O at the coincidence interface of Mo(001) with TiN(001), one solute atom per 0.79 nm², matched at 8:9 surface cells, rotated by 45°, TiN strained by -0.7% and -0.7% by GGA-PBEsol (remark: not checked against measurements; an idealized interface, with no sites tried inside the TiN) => minimum segregation energy over all sites, relative to an interstitial site in bulk Mo (negative if bound) -2.37 eV
low-density amorphous structure of InGaZnO$_4$ at 5.53 grams per cubic centimetre, Ga atom (bonded to 4 O and 1 H; to 4 O without the defect; 1.97 Å from the defect) at interstitial H (charge -1; as H on metal; nearest metals Ga at 1.7 Å, Ga at 2.0 Å, Zn at 2.9 Å, Ga at 2.9 Å and Ga at 3.4 Å) by LAK on r²SCAN geometries (remark: such values missed their lab check; a learned potential made the glass; usually not the lowest form at this charge; includes a lasting rearrangement of the glass; the sign means little, as η is near 1) => quadrupole interaction constant C_Q of the ⁷¹Ga nucleus -17.2 MHz